Calculated properties

r2SCAN+rVV10//rev-vdW-DF2 predicts that the reaction Al(acac)Cl* → Al(acac)* + Cl* on Al/Ni-terminated NiAl(110) (acac: acetylacetonate) (remark: the same calculation in rev-vdW-DF2 missed its lab check) has an ETS − EIS, with the adsorbed reactant as initial state of 0.56 eV.

r2SCAN gives the point defect Al_Si in MoSi2 (space group I4/mmm) (rich limits from the elemental reference phases or the onset of spontaneous vacancy formation, neglecting secondary compound phases) (remark: not checked against measurements; may not be converged with the cell's size) a defect formation energy of dissolved Al, Mo-rich chemical potentials, bulk Al reference of -0.72 eV and a defect formation energy of dissolved Al, Si-rich chemical potentials, bulk Al reference of -0.02 eV.

r2SCAN-D4//ωB97X-D3(BJ) predicts that gaseous CdF2 (name: cadmium difluoride) (remark: this method's mean absolute error is over its lab check's limit) has a vertical ionization potential of 12.20 eV.

HSE06 predicts that an O vacancy near the interface of SiO2 on Si(001) (model 2) (2.5 Å into the amorphous SiO2 from interface 1, at a site bonded to 2 Si) (remark: one site in one model; shallow levels aren't counted) has a most stable charge state over the full Si bandgap of 0.00 e.

rev-vdW-DF2 on r2SCAN+rVV10 geometries gives Mn adatom on a free-standing h-BN monolayer with a 21.8° 5-7 grain boundary with B-B bonds (remark: not checked against measurements; assumes that the spin changes freely) a penetration barrier from above, relative to the landing site of 1.91 eV and a through-sheet diffusion barrier from below, starting at the landing site of 1.92 eV.

ωB97M-V//ωB97X-D3(BJ) predicts that gaseous C4H7O (SMILES [CH]1CCCO1) (remark: not checked against measurements) has an adiabatic IE of 6.13 eV.

a collision-limit estimate on CCSD(T)//PBE0-D3(BJ) gives the gas-phase reaction ZrBr(OMe)3 → Zr(OMe)3 + Br (remark: not checked against measurements) a log10 k∞ (s⁻¹), upper bound, 200 °C of -30.4, a log10 k∞ (s⁻¹), upper bound, 300 °C of -22.0 and a log10 k∞ (s⁻¹), upper bound, 400 °C of -16.1.

r2SCAN-D4/SMD//B3LYP-D4 predicts that the oxidative attack of CH3C(O)OOH on the Si–H bond of the SiGe model cluster Si(GeH3)2(SiH3)-H in aqueous solution (3 additional explicit water molecules, 1 M etchant, single-step oxidation) (remark: this method missed its lab check; B3LYP-D4 and ωB97M-V disagree, so the saddle may be misplaced) has a Gibbs energy of activation at 25 °C taken as the largest increase from the reactants or any preceding minimum of 73.8 kJ/mol and a log10 of the per-bond transition state theory rate in s⁻¹ at 25 °C in 1 M etchant of -0.1.

RPBE//rev-vdW-DF2 gives SiFI* -> SiI* + F* on PtSi(011) with Si termination, in the b < a < c setting an ETS − EIS, with the adsorbed reactant as initial state of 0.70 eV.

r2SCAN+rVV10 gives a free-standing (010) film of 7 cation layers cut from β (C2/m) Ga2O3 (indexed on a 12.2 × 3.0 × 5.8 Å cell, bare) (remark: not checked against measurements; it may have no barrier to the lower form; only metastable) an effective co-ordination number of cation layer 1, counting inwards from the face whose vacuum level is higher of 3.6, an effective co-ordination number of cation layer 2, counting inwards from the face whose vacuum level is higher of 4.4, an effective co-ordination number of cation layer 3, counting inwards from the face whose vacuum level is higher of 4.8, an effective co-ordination number of cation layer 4, counting inwards from the face whose vacuum level is higher of 4.9, an effective co-ordination number of cation layer 5, counting inwards from the face whose vacuum level is higher of 4.9 and an effective co-ordination number of cation layer 6, counting inwards from the face whose vacuum level is higher of 4.7.

LC-ωPBE-D3(BJ)/SMD//B3LYP-D4 gives the wet-etch reaction in which aqueous F⁻ breaks the Si-H bond of a SiH(GeH3)2-H cluster modeling SiGe (microsolvated by 3 extra waters, 1 mol/L etchant, associative route) (remark: this method missed its lab check) a free energy of the pre-reaction complex with respect to the isolated reactants at 25 °C of 34.5 kJ/mol, an activation free energy from the separated reactants to the first transition state (Si–F bond formation) at 25 °C of 63.9 kJ/mol, a free energy of the adduct intermediate relative to the isolated reactants at 25 °C of 60.3 kJ/mol, a ΔG‡ of TS2 (Si–H scission with H transfer, 25 °C) measured from the separated reactants of 127.6 kJ/mol and a ΔG of the product complex vs. separated reactants (25 °C) of -0.1 kJ/mol.

r2SCAN predicts that nitrogen substituting for oxygen in amorphous indium gallium zinc oxide (In:Ga:Zn = 2:3:1) (charge state 0, N–Ga bond length 1.87 Å, N–In bond lengths 2.11 and 2.23 Å) (remark: a learned potential made the glass) has a q_Bader of that N of -1.16 e.